Calculated properties

According to PBEsol+DMFT, orthorhombic gallium vanadium selenide GaVSe₄ (P2₁2₁2, orthorhombic) has a largest lasting magnetic moment of any d shell in the paramagnetic regime of 0.853 μ_B, a maximum instantaneous local moment of a d shell of 2.038 μ_B and an effective mass enhancement of 1.645.
At the r2SCAN+D3(BJ) level, rhombohedral indium aluminum gallium selenide In₂AlGaSe₆ (R3m, rhombohedral) (uniaxial strain ∥ [112̄0]: +1.5%, transverse dimensions constant) shows an average electron effective mass of 0.16 mₑ.
According to DFT-HSE06, hexagonal MoTe₂ has a computed band gap Eg of 1.19 eV. Experiment gives it a band gap of 1.0 eV (2H).
At the HISS+SOC level, cubic CSe₂ (Pa3̄, cubic) shows a computed band gap Eg of 3.37 eV.
At the r2SCAN+D3(BJ) level, NbWZr2S8 (P3m1) (at 1.5 GPa) shows a cell volume per atom of 19.8 Å3/atom.
At the r2SCAN+D3(BJ) level, monoclinic LiH₄PCO₃ (P2₁/c, monoclinic) (uniaxial strain ∥ [010]: +2.4%, transverse dimensions constant) shows an energy relative to the unstrained structure of 0.734 meV per atom and a σ_uniaxial (tensile > 0) of 1.132 GPa.
According to DFT-PBEsol, NbVN2 (Pmm2) has an electronic density of states near the Fermi level (within about 0.2 eV) of 0.136 states/eV per atom.
According to DFT-HSE06, monoclinic Fe-Co-Pd-Ni compound FeCoPd₄Ni₅ (Cm, monoclinic) (+3% (001) biaxial strain, out-of-plane dimension fixed) has a computed band gap Eg of 0.00 eV.
According to DFT-r2SCAN, tetragonal V-Ni compound VNi (P4/mmm, tetragonal) has an electronic density of states near the Fermi level (within about 0.2 eV) of 0.864 states/eV per atom and an average Fermi velocity of 3.802 10⁵ m/s.
At the DFT-PBEsol level, monoclinic potassium silver gold arsenide K₃Ag₂AuAs₂ (C2/m, monoclinic) shows a computed band gap Eg of 0.84 eV.
At the DFT-r2SCAN level, WZnSi2 (I-4m2) shows an electronic density of states near the Fermi level (within about 0.2 eV) of 0.563 states/eV per atom and an average Fermi velocity of 4.583 10⁵ m/s.
According to r2SCAN+rVV10, monoclinic tin copper oxide Sn₂CuO₃ (P2₁/m, monoclinic) has an electronic density of states near the Fermi level (within about 0.4 eV) of 0.229 states/eV per atom, a DOS spin polarization near EF of 14.72 % and a maximum spin magnetic moment on a single atom of 0.214 μ_B.